Computed values

RuNi$_3$Si$_4$ (R3) | optB86b-vdW | density of states within about 0.4 eV of the Fermi level 0.305 states/eV per atom